Simulation summary

We ran rev-vdW-DF2//r2SCAN+rVV10 on the reaction O-H* + MoO2Cl2 → O-MoO2Cl* + HCl at a full inhibitor layer of bis(dimethylamino)dimethylsilane (bound by SiMe2(NMe2)2 + H* → SiC4H12N* + C2H7N; 2.0 per nm²), less one molecule per cell, on β-Si3N4(0001) with mixed OH/NH termination (6.0 and 6.0 groups per nm², respectively) (in-plane cell area 1.50 nm²) (remark: not checked against measurements; the slab has a lower form) and found that its transition-state energy relative to the separated reactants is 0.26 eV, its activation energy Ea referenced to the adsorbed state is 1.01 eV, its E(adsorbed products) − E(separated reactants) is -0.49 eV and its reaction energy to the fully separated products, referenced to the separated reactants is 0.00 eV.
We ran RPBE//r2SCAN+rVV10 on an inhibitor layer of methanesulfonic acid (bound by MeSO3H → CH3SO3* + ½ H2) on clean Mo(110) (in-plane cell area 1.54 nm²) (remark: r2SCAN+rVV10 missed its lab check on layers' densities and losses) and found that its saturation coverage, until sites run out or further molecules gain over 2.0 eV less than the first is 5.9 molecules per nm².
When [Ga(C7H6N2)(H2O)5]3+ (solvent: water) (octahedral, singlet, ligand bound by 1 ring N, protonated at ring N; ligand, in any protonation state: benzimidazole) is calculated with B3LYP-D4/C-PCM with no outer waters, the highest harmonic frequency is 3789 1/cm.
When the reaction [C4H9O3P]H* + MoO2Cl2 → [C4H9O3P]MoO2Cl* + HCl at a full inhibitor layer of butylphosphonic acid (bound by BuPO3H2 → PC4H10O3* + ½ H2; 5.6 per nm²), less one molecule per cell, on bare TiN(100) slab (in-plane cell area 1.78 nm²) is calculated with rev-vdW-DF2//r2SCAN+rVV10 (remark: not checked against measurements; the top may be a constrained point on the way into the layer), the transition-state energy relative to the separated reactants is 0.22 eV.
We ran HSE06 on r2SCAN geometries on an O atom (bonded to 4 Zn at 1.96 to 2.24 Å) in amorphous indium-zinc oxide (1:2 In:Zn) (quenched structure 2, no defects) (remark: such values missed their lab check; a learned potential made the glass) and found that its nuclear quadrupole coupling constant C_Q of ¹⁷O is -3.03 MHz.
We ran ωB97M-V/C-PCM//B3LYP-D4 with no outer waters and a literature proton hydration energy on the aqueous ionization of [Ge(OH)(H2O)3]⁺ to [Ge(OH)2(H2O)] and H⁺ accompanied by H2O loss (remark: the same calculation in ωB97M-V/SMD missed its lab check) and found that its −log Ka at 25 °C is -6.0.
When the gas-phase dissociative ionization e⁻ + SiCl2(OtBu) → SiCl2 + OtBu⁺ (rearranged) + 2 e⁻ is calculated with B2GP-PLYP-D3(BJ)//ωB97X-D3(BJ) (remark: not checked against measurements), the 0 K thermochemical threshold energy is 9.04 eV.
When a C atom (in C14H17Ru; bonded to H and C, and to 2 Ir of the surface) of reacted Ru(EtCp)2 (split into C14H17Ru (on Ir) and H (on Ir)) on clean Ir(111) (coverage = 0.98/nm2) is calculated with RPBE ΔSCF on r2SCAN+rVV10 geometries (remark: its lab check passed, but had no case like this; other products may be lower), the C 1s binding energy (referenced to the Fermi level, calibrated to one measured line) is 283.72 eV.
When the 2×1 dimer-reconstructed (100) face of Si0.5Ge0.5, with one Cl bonded to each dimer atom, once it has adsorbed 3.3 × 10¹⁴ O cm⁻² (1.23 nm² slab cell) is calculated with RPBE//r2SCAN+rVV10 (remark: a rebuilt layer, which a real surface needn't reach; one random arrangement of the alloy; r2SCAN+rVV10 missed its lab check on level shifts), the E_vac(modified) − E_vac(unmodified), each relative to the potential deep in the slab is 0.00 eV.
When an O atom (neighbours Zn at 1.95 Å (which has 5 O), In at 2.07 Å (5 O), In at 2.08 Å (6 O)) in non-crystalline InGaZnO4 (defect-free quenched configuration #7, spectral broadening 1 eV, measured ZnO peak used as the energy calibration standard) is calculated with r2SCAN with half a core hole (remark: not checked against measurements; a learned potential made the glass), the oxygen K-edge photoabsorption cross section at peak 1 of 5 is 0.81 Mb, the O K-edge XAS intensity at the top of peak 2 of 5 (as a cross section) is 0.84 Mb, the peak absorption cross section σ_peak at the oxygen K edge (3rd peak out of 5) is 0.92 Mb, the O K-edge XAS intensity at the top of peak 4 of 5 (as a cross section) is 0.78 Mb and the O K-edge XAS intensity at the top of peak 5 of 5 (as a cross section) is 0.42 Mb.
When the reaction CNH2* → CNH* + H* on Hf/N-terminated HfN(100) is calculated with RPBE//rev-vdW-DF2 (remark: not checked against measurements; the program warned about an electronic state), the reaction energy at infinite separation of the adsorbed species is -1.11 eV.
When gaseous NiHCl is calculated with ωB97M-V//PBE0-D3(BJ) (remark: the program warned about an electronic state), the ground-state spin multiplicity, M = 2S + 1 is 3.